Computed values

Formula & System & Theory & Remark & Result \\
\hline
I adatom on Al/Ni-terminated NiAl(110) at an initial Cl coverage of 7.5 nm⁻² & slab cell with a surface area of 0.94 nm² & rev-vdW-DF2 & - & shortest I–Ni bond length between adsorbate and surface 2.65 Å; shortest I–Al bond length between adsorbate and surface 2.89 Å \\
HI on clean NiSi(010) (Pnma setting, b the shortest axis) & molecular adsorption, coverage 0.89 nm⁻² & r2SCAN+rVV10 & the thin slab distorts; at best metastable, as a reacted form is lower in r2SCAN+rVV10 & shortest bond from adsorbate I to surface Ni 2.63 Å; largest adsorption-induced change in I-H bond length 0.025 Å \\
CH₃I adsorbed on the Ni(111) surface & - & rev-vdW-DF2 & - & shortest I–Ni bond length between adsorbate and surface 2.57 Å; C-H bond length of the adsorbed species 1.09 Å; C-I bond length of the adsorbed species 2.23 Å \\
atomic I adsorbed on Ni-terminated δ-Ni2Si(100) (axes b < a < c) precovered with 6.7 I per nm² & slab cell with a surface area of 1.05 nm² & rev-vdW-DF2 & - & shortest I–Ni bond length between adsorbate and surface 2.52 Å; shortest I–Si bond length between adsorbate and surface 2.78 Å \\